Simulation summary

Task: estimate the SevenNet-l3i5 (machine-learned potential) result for a N dopant on a S site (N_S) (site 4 of 4) in V2WTaS8 (P-6m2, no. 187) (1 out of 24) (remark: doubtful: it includes the strain energy of another functional's geometry).
Answer: substitution energy 2.34 eV

Task: estimate the r2SCAN+rVV10 result for Hg substituting for Au in Sr2Pt3AuSi4 (P-4m2) (1 in 4).
Answer: substitution energy 0.82 eV

Q: What does r²SCAN give for a Zn dopant on a Zr site (ZnZr) (6-fold site) in hexagonal zirconium monoxide (P-62m, no. 189) (1 out of 18)?
A: The substitution energy is 4.09 eV.

Q: What does HSE give for a Nb dopant on a Si site (NbSi) in high-pressure clinoenstatite (magnesium metasilicate) (1 out of 8)?
A: The substitution energy is 2.44 eV.

Task: estimate the DFT-LDA result for a Hg dopant on an Al site (HgAl) (next to 2 Al and 6 Cu) in Al3Cu7Ca2 (P2/m, no. 10) (1 out of 6) (remark: doubtful: it includes the strain energy of another functional's geometry).
Answer: substitution energy 0.35 eV

Task: estimate the r²SCAN result for a Fe dopant on a Mo site (FeMo) in Ga2Mo2C (P63/mmc, no. 194) (1 out of 16).
Answer: substitution energy 0.69 eV

Q: What does vdW-DF-C09 give for Zn substituting for Au in PdAu (C2/m) (1 in 18) (remark: doubtful: it includes the strain energy of another functional's geometry)?
A: The substitution energy is -1.17 eV.

Task: estimate the DFT-LDA result for an Ir dopant on a Ge site (IrGe) in hexagonal germanium dioxide (1 out of 9) (remark: doubtful: it includes the strain energy of another functional's geometry).
Answer: substitution energy 5.99 eV

Q: What does DFT-LDA give for a Cd dopant on a Zn site (CdZn) in ilmenite-type zinc metatitanate (R-3, no. 148) (1 out of 8) (remark: doubtful: it includes the strain energy of another functional's geometry)?
A: The substitution energy is 1.14 eV.

Q: What does AM05 give for a P dopant on a C site (PC) (site 1 of 8) in NbZr3Si4C8 (Pm, no. 6) (1 out of 16) (remark: doubtful: it includes the strain energy of another functional's geometry)?
A: The substitution energy is 0.84 eV.

Task: estimate the HSE result for a Sn dopant on a Ga site (SnGa) (site 1 of 2) in barium gallate (Cc, no. 9) (1 out of 8).
Answer: substitution energy 2.24 eV

Task: estimate the HSE result for a Hf dopant on a Zr site (HfZr) in ZrScP2 (R-3m, no. 166) (1 out of 7).
Answer: substitution energy 0.23 eV

Task: estimate the HSE result for a Nb dopant on a Sc site (NbSc) (next to 10 In and 2 Sc) in In7Sc3 (P-1, no. 2) (1 out of 9).
Answer: substitution energy 1.27 eV

Q: What does r²SCAN give for a S dopant on a P site (SP) (site 1 of 2) in Sc4P3Te (P63/mmc, no. 194) (1 out of 18)?
A: The substitution energy is -1.11 eV.

Task: estimate the DFT-LDA result for a Se dopant on a Br site (SeBr) (4-fold site) in Li3Cs2Br5 (C2/m, no. 12) (1 out of 15) (remark: doubtful: it includes the strain energy of another functional's geometry).
Answer: substitution energy 3.10 eV

Task: estimate the HSE06+D3(BJ) result for a Bi dopant on a Ga site (BiGa) (site 1 of 2) in gamma-gallium selenide (1 out of 14).
Answer: substitution energy 2.32 eV

Task: estimate the SCAN+rVV10 result for a Tl dopant on an Al site (TlAl) in AlNi3Ca2Si4 (P-4m2, no. 115) (1 out of 4) (remark: doubtful: it includes the strain energy of another functional's geometry).
Answer: substitution energy 1.71 eV

Task: estimate the DFT-LDA result for Mn substituting for Ga in chalcopyrite CuGaTe2 (I-42d) (1 in 10) (remark: doubtful: it includes the strain energy of another functional's geometry).
Answer: substitution energy 1.81 eV

Q: What does BEEF-vdW give for a Si dopant on an Al site (SiAl) in AlPd9Ti2 (P4/mmm, no. 123) (1 out of 4)?
A: The substitution energy is 0.94 eV.

Q: What does r²SCAN give for Zn substituting for Ag (5-fold site) in La2Ag3InAl4 (P-4m2) (1 in 12)?
A: The substitution energy is -0.28 eV.

Task: estimate the AM05 result for a Zr dopant on a Hf site (ZrHf) in HfCa2O4 (Pbam, no. 55) (1 out of 4) (remark: doubtful: it includes the strain energy of another functional's geometry).
Answer: substitution energy 0.32 eV

Task: estimate the r²SCAN result for Pt substituting for Au in L10 AuCu (P4/mmm) (1 in 16).
Answer: substitution energy -0.35 eV

Q: What does MS0 give for a Bi dopant on a Sb site (BiSb) in Zn2Si2As3Sb (C2, no. 5) (1 out of 4) (remark: doubtful: it includes the strain energy of another functional's geometry)?
A: The substitution energy is 0.58 eV.

Task: estimate the MS0 result for a vanadium dopant on a Pd site in pyrite-type palladium pernitride (1 out of 16) (remark: doubtful: it includes the strain energy of another functional's geometry).
Answer: substitution energy -2.11 eV

Q: What does HSE give for a Mn dopant on a Li site (MnLi) in Li2KAs (Pmmn, no. 59) (1 out of 32) (remark: doubtful: it includes the strain energy of another functional's geometry)?
A: The substitution energy is 1.23 eV.

Q: What does vdW-DF3-opt2 give for a Cd dopant on a Pd site (CdPd) (site 4 of 4) in Pd7Sc3 (P-1, no. 2) (1 out of 21) (remark: doubtful: it includes the strain energy of another functional's geometry)?
A: The substitution energy is 0.56 eV.

Task: estimate the GGA-PBEsol result for Se substituting for Bi (14-fold site) in Sr8Bi4OF2 (I4/mmm) (1 in 8) (remark: doubtful).
Answer: substitution energy -0.77 eV

Task: estimate the HSE result for a Bi dopant on a Sb site (BiSb) in SnIn2Au2Sb (P-4m2, no. 115) (1 out of 4).
Answer: substitution energy 0.00 eV

Task: estimate the DFT-LDA result for an Ag dopant on a Zn site (AgZn) in zinc metagermanate (Pnma, no. 62) (1 out of 8) (remark: doubtful: it includes the strain energy of another functional's geometry).
Answer: substitution energy 4.06 eV

Q: What does r2SCAN+rVV10 give for Ge substituting for Zn in stannite Cu2ZnSiTe4 (I-42m) (1 in 4)?
A: The substitution energy is 1.90 eV.

Task: estimate the GGA-PBEsol result for Se substituting for As in Ga2AlPAs2 (Cm) (1 in 10) (remark: doubtful: it relaxed to a cell whose proportions differ from the given one's by over 8%).
Answer: substitution energy 0.44 eV

Q: What does OFR2 give for a Ni dopant on an Al site (NiAl) (site 2 of 7) in Al11Hf5 (P4mm, no. 99) (1 out of 22) (remark: doubtful: it includes the strain energy of another functional's geometry)?
A: The substitution energy is -0.16 eV.